Calculations on VNiRuAl [F-43m] with r2SCAN meta-GGA yield a states at the Fermi level per eV per atom of its element (V 3d) of 0.46, a states at the Fermi level per eV per atom of its element (Ni 3d) of 0.093, a states at the Fermi level per eV per atom of its element (Ru 4d) of 0.19 and a states at the Fermi level per eV per atom of its element (Al 3p) of 0.086.

With r2SCAN+U, we obtain for Pu2O2Cl5 [Cmmm, no. 65] a calculated band gap with spin-orbit coupling of 0.00 eV.

With r2SCAN+U+rVV10, we obtain for VF4 [Pmna, no. 53] an electron mass (along a) of 18 m_e, an electron mass (along c) of 25 m_e and an electron mass (along b) of 34 m_e.

Calculations on ErGa2 [P6/mmm, no. 191] with r2SCAN meta-GGA yield a colour CIELAB (L*) of 75, a colour CIELAB (a*) of 2, a colour CIELAB (b*) of 5 and a colour CIELAB (C*) of 6.

Calculations on HfAu4In [C2/m, no. 12] with r2SCAN meta-GGA yield an interband ε2 (0.5 eV) of 28, an interband ε2 (0.75 eV) of 42, an interband ε2 (1 eV) of 37, an interband ε2 (1.25 eV) of 34, an interband ε2 (1.5 eV) of 34 and an interband ε2 (2 eV) of 29.

Calculations on MgRuIr2Ga4 [R-3m] with r2SCAN meta-GGA yield a mean Bader charge (Mg) of 1.64 e, a mean Bader charge (Ru) of -0.47 e, a mean Bader charge (Ir) of -1.54 e and a mean Bader charge (Ga) of 0.48 e.

Calculations on K4Y3PaS8 [R-3m] with r2SCAN+rVV10 yield a volume of 25.6 Å³/atom.

With r2SCAN+rVV10, we obtain for NaCu2SbCl6 [R-3] a mean Bader basin volume (Na) of 8.9 Å³, a mean Bader basin volume (Cu) of 16.4 Å³, a mean Bader basin volume (Sb) of 18.9 Å³ and a mean Bader basin volume (Cl) of 29.4 Å³.

With r2SCAN meta-GGA, we obtain for Y3Sc4Pd4 [Immm, no. 71] a states at the Fermi level per eV per atom of its element (Y 4d) of 1.19, a states at the Fermi level per eV per atom of its element (Sc 3d) of 1.06 and a states at the Fermi level per eV per atom of its element (Pd 4d) of 0.12.

With r2SCAN+SOC, we obtain for KRaBiTeO6 [P4/nmm, no. 129] a valence spin splitting of 0.00 meV, a valence spin splitting coefficient α of 0.00 eV Å, a conduction spin splitting of 0.00 meV and a conduction spin splitting coefficient α of 0.00 eV Å.

Calculations on Zr6FeAl2 [P-62m] with r2SCAN meta-GGA yield a log moment slope with log volume of 4.86 and a hydrostatic bulk modulus of 102 GPa.

With r2SCAN meta-GGA, we obtain for Am [P63/mmc] a permittivity at 633 nm (ε1) of 0.57 and a permittivity at 633 nm (ε2) of 20.

Calculations on MgNiAl3 [Pnma, no. 62] with r2SCAN meta-GGA yield a states at the Fermi level per eV per atom of its element (Ni 3d) of 0.26 and a states at the Fermi level per eV per atom of its element (Al 3p) of 0.26.

Calculations on Mg3Ni2In7 [Cmmm, no. 65] with r2SCAN meta-GGA yield a reflectance (450 nm) of 71 %, a reflectance (550 nm) of 71 %, a reflectance (633 nm) of 73 % and a reflectance (650 nm) of 73 %.

With r2SCAN meta-GGA, we obtain for PdCuAg2 [P4/mmm, no. 123] a states at the Fermi level per eV per atom of its element (Pd 4d) of 0.20, a states at the Fermi level per eV per atom of its element (Cu 3d) of 0.17 and a states at the Fermi level per eV per atom of its element (Ag 4d) of 0.061.

With r2SCAN meta-GGA, we obtain for BaGeRuO5 [C2/c, no. 15] an electrons per atom (filled shells, Ba 5p) of 5.9, a band centre from the valence band top (filled shells, Ba 5p) of -11.39 eV, an electrons per atom (filled shells, Ge 4s) of 0.5, a band centre from the valence band top (filled shells, Ge 4s) of -8.49 eV, an electrons per atom (filled shells, Ge 4p) of 1.0 and a band centre from the valence band top (filled shells, Ge 4p) of -5.37 eV.